Calculations on tetragonal Ba3Sc2O5Se (P4/mmm) with r2SCAN yield a mean on-site interatomic force constant (IFC) for Ba of 99 N/m, a mean on-site interatomic force constant (IFC) for Sc of 269 N/m, a mean on-site interatomic force constant (IFC) for O of 142 N/m and a mean on-site interatomic force constant (IFC) for Se of 56 N/m.
With r²SCAN+U, we obtain for cubic Co2Pd2O7 (Fd-3m) a mean on-site interatomic force constant (IFC) for Co of 131 N/m, a mean on-site interatomic force constant (IFC) for Pd of 606 N/m and a mean on-site interatomic force constant (IFC) for O of 232 N/m.
Calculations on tetragonal Rb2MnF4 (I4/mmm) with r²SCAN+U yield a mean on-site interatomic force constant (IFC) for Rb of 41 N/m, a mean on-site interatomic force constant (IFC) for Mn of 175 N/m and a mean on-site interatomic force constant (IFC) for F of 66 N/m.
Calculations on tetragonal Ag2InBSe4 (I-4) with r2SCAN yield a mean on-site interatomic force constant (IFC) for Ag of 45 N/m, a mean on-site interatomic force constant (IFC) for In of 133 N/m, a mean on-site interatomic force constant (IFC) for B of 172 N/m and a mean on-site interatomic force constant (IFC) for Se of 144 N/m.
With r2SCAN, we obtain for monoclinic LaMoO4F (C2/m) a mean on-site interatomic force constant (IFC) for La of 193 N/m, a mean on-site interatomic force constant (IFC) for Mo of 990 N/m, a mean on-site interatomic force constant (IFC) for O of 250 N/m and a mean on-site interatomic force constant (IFC) for F of 77 N/m.
With r²SCAN+U, we obtain for tetragonal MgGaVO4 (P4_122) a mean on-site interatomic force constant (IFC) for Mg of 201 N/m, a mean on-site interatomic force constant (IFC) for Ga of 322 N/m, a mean on-site interatomic force constant (IFC) for V of 343 N/m and a mean on-site interatomic force constant (IFC) for O of 235 N/m.
With r2SCAN, we obtain for ZnAs2O4 (P42/mbc) a mean on-site interatomic force constant (IFC) for Zn of 161 N/m, a mean on-site interatomic force constant (IFC) for As of 355 N/m and a mean on-site interatomic force constant (IFC) for O of 209 N/m.
With r2SCAN, we obtain for rhombohedral Tm6UO12 (R-3) a mean on-site interatomic force constant (IFC) for Tm of 253 N/m, a mean on-site interatomic force constant (IFC) for U of 675 N/m and a mean on-site interatomic force constant (IFC) for O of 185 N/m.
With r²SCAN+rVV10, we obtain for monoclinic GaTeS3 (P2_1/c) a mean on-site interatomic force constant (IFC) for Ga of 192 N/m, a mean on-site interatomic force constant (IFC) for Te of 143 N/m and a mean on-site interatomic force constant (IFC) for S of 129 N/m.
With r2SCAN, we obtain for Zn2As2O7 (C2/c) a mean on-site interatomic force constant (IFC) for Zn of 158 N/m, a mean on-site interatomic force constant (IFC) for As of 769 N/m and a mean on-site interatomic force constant (IFC) for O of 278 N/m.
With r²SCAN+rVV10, we obtain for rhombohedral ordered Sn0.5Ge0.5Te (R3m) a mean on-site interatomic force constant (IFC) for Sn of 69 N/m, a mean on-site interatomic force constant (IFC) for Ge of 67 N/m and a mean on-site interatomic force constant (IFC) for Te of 76 N/m.
With r2SCAN, we obtain for rhombohedral CdAl4P4Se (R3m) a mean on-site interatomic force constant (IFC) for Cd of 107 N/m, a mean on-site interatomic force constant (IFC) for Al of 175 N/m, a mean on-site interatomic force constant (IFC) for P of 187 N/m and a mean on-site interatomic force constant (IFC) for Se of 140 N/m.
With r2SCAN, we obtain for monoclinic Cu3AsSe3S (Cm) a mean on-site interatomic force constant (IFC) for Cu of 72 N/m, a mean on-site interatomic force constant (IFC) for As of 155 N/m, a mean on-site interatomic force constant (IFC) for Se of 118 N/m and a mean on-site interatomic force constant (IFC) for S of 127 N/m.
With r2SCAN, we obtain for tetragonal BaPr2CoS5 (I4/mcm) a mean on-site interatomic force constant (IFC) for Ba of 45 N/m, a mean on-site interatomic force constant (IFC) for Pr of 117 N/m, a mean on-site interatomic force constant (IFC) for Co of 151 N/m and a mean on-site interatomic force constant (IFC) for S of 101 N/m.
With r²SCAN+U, we obtain for monoclinic CuNiF4 (P2_1/c) a mean on-site interatomic force constant (IFC) for Cu of 233 N/m, a mean on-site interatomic force constant (IFC) for Ni of 230 N/m and a mean on-site interatomic force constant (IFC) for F of 126 N/m.
With r²SCAN+rVV10, we obtain for trigonal PbBi4Te7 (P-3m1) a mean on-site interatomic force constant (IFC) for Pb of 47 N/m, a mean on-site interatomic force constant (IFC) for Bi of 71 N/m and a mean on-site interatomic force constant (IFC) for Te of 67 N/m.
With r²SCAN+rVV10, we obtain for rhombohedral Pt2Se3 (R-3m) a mean on-site interatomic force constant (IFC) for Pt of 250 N/m and a mean on-site interatomic force constant (IFC) for Se of 154 N/m.
With r2SCAN, we obtain for stannite Cu2BeSnS4 a mean on-site interatomic force constant (IFC) for Cu of 67 N/m, a mean on-site interatomic force constant (IFC) for Be of 116 N/m, a mean on-site interatomic force constant (IFC) for Sn of 206 N/m and a mean on-site interatomic force constant (IFC) for S of 156 N/m.
With r2SCAN, we obtain for full-Heusler Fe2VGa a mean on-site interatomic force constant (IFC) for Fe of 169 N/m, a mean on-site interatomic force constant (IFC) for V of 160 N/m and a mean on-site interatomic force constant (IFC) for Ga of 171 N/m.
With r²SCAN+rVV10, we obtain for tetragonal ordered Sr0.5Ca0.5Te (P4/mmm) a mean on-site interatomic force constant (IFC) for Sr of 78 N/m, a mean on-site interatomic force constant (IFC) for Ca of 48 N/m and a mean on-site interatomic force constant (IFC) for Te of 70 N/m.
Calculations on FeAl2TeO8 (Cmmm) with r²SCAN+U yield a mean on-site interatomic force constant (IFC) for Fe of 521 N/m, a mean on-site interatomic force constant (IFC) for Al of 288 N/m, a mean on-site interatomic force constant (IFC) for Te of 758 N/m and a mean on-site interatomic force constant (IFC) for O of 288 N/m.
Calculations on tetragonal NH4TcO4 (I4_1/a) with r²SCAN+rVV10 yield a mean on-site interatomic force constant (IFC) for N of 1062 N/m, a mean on-site interatomic force constant (IFC) for H of 266 N/m, a mean on-site interatomic force constant (IFC) for Tc of 1136 N/m and a mean on-site interatomic force constant (IFC) for O of 278 N/m.
With r2SCAN, we obtain for monoclinic ordered Sr0.2Ca0.8O (C2/m) a mean on-site interatomic force constant (IFC) for Sr of 157 N/m, a mean on-site interatomic force constant (IFC) for Ca of 140 N/m and a mean on-site interatomic force constant (IFC) for O of 114 N/m.
Calculations on tetragonal CaCuSF (P4/nmm) with r2SCAN yield a mean on-site interatomic force constant (IFC) for Ca of 105 N/m, a mean on-site interatomic force constant (IFC) for Cu of 42 N/m, a mean on-site interatomic force constant (IFC) for S of 106 N/m and a mean on-site interatomic force constant (IFC) for F of 98 N/m.